First-principles data

Q: What does r²SCAN give for LaZr$_{2}$F$_{11}$(100) surface (space group Ibam, orthorhombic) (terminated by 2 F over ZrF, from the bulk band edges)?
A: The CBM depth below vacuum is 3.61 eV.

Q: What does r²SCAN give for a (001) slab of Ba$_{5}$Nb$_{2}$O$_{9}$(O$_{2}$) (space group C2/c, monoclinic) (terminated by a half layer of O over Ba)?
A: The filled surface-state level above E$_{v}$ is 0.18 eV and the half the trace of the surface stress tensor (tensile positive) is 0.9 N/m.

Task: estimate the r²SCAN result for Ca$_{2}$Ta$_{2}$O$_{7}$(110) surface (space group Cmc2$_{1}$, orthorhombic) (terminated by CaO over O).
Answer: calculated energy gap at the surface 3.05 eV

Q: What does r2SCAN with HSE06 band edges give for a Zr dopant on a La site (Zr$_{La}$) in La$_{4}$Si$_{2}$O$_{7}$Se$_{3}$ (space group I4$_{1}$/amd, tetragonal) (16h position, fractional coordinates 0, 0.01, 0.33)?
A: The no. of unpaired e⁻ (charge +1) is 0.00, the no. of unpaired e⁻ (charge 0) is 1, the no. of unpaired e⁻ (charge -1) is 2 and the no. of unpaired e⁻ (charge -2) is 3.

Q: What does HSE give for a randomly mixed alloy of Hf$_{0.5}$Zr$_{0.5}$O$_{2}$ (space group Pbca, orthorhombic)?
A: The calculated energy gap including spin-orbit interaction is 5.57 eV, the calculated smallest direct gap is 5.78 eV and the calculated band-gap bowing is 0.36 eV.

Q: What does r2SCAN+U give for Ba$_{4}$FeTaO$_{8}$(041) surface (space group Cmmm, orthorhombic) (terminated by BaO over a half layer of Fe and 2 O)?
A: The on-site magnetic moment μ of the outermost Fe atoms is 3.46 μ_B.

Task: estimate the r²SCAN result for Sr$_{2}$MgTeO$_{6}$(31$\bar{1}$) surface (space group C2/m, monoclinic) (terminated by O over O).
Answer: E$_{surf}$ 1.40 J m⁻²

Q: What does r2SCAN+rVV10 give for a randomly mixed alloy of Cd$_{0.979}$Sr$_{0.021}$S (space group P6$_{3}$mc, hexagonal)?
A: The volume is 25.2 A^3/atom.